[WC+SOC] MgSc3C (No. 221): density of states N(E) averaged over approximately E_F ± 0.2 eV = 1.299 states/eV per atom
[PBEsol] hexagonal delafossite YCuO2, +0.8% [0001] uniaxial strain: ε_s = 11
[PBEsol] NaLuBi2O6 (No. 146): bulk modulus = 102 GPa
[MACE-MPA-0 (machine-learned potential)] Pt2PdSi (No. 69): lowest optical phonon frequency at Γ (imaginary shown as negative) = -74.40 cm-1